Simulation summary

crystal  system  functional  remark  average length of the stretching bonds [Å]
amorphous SiO2 with 4.1 OH per nm²  band of the Si-O stretch of O bonded to Hf and Si (mixed with the Hf-O stretch of O bonded to Hf and Si; one mode per cell) at the reacting site before the step O-H* + O-HfI3* → (O)2HfI2* + HI (earlier: HfI4 binds at O-H and loses I as HI), 1.5 nm² cell  DFT-PBEsol  one small patch, and a learned potential made the glass  1.601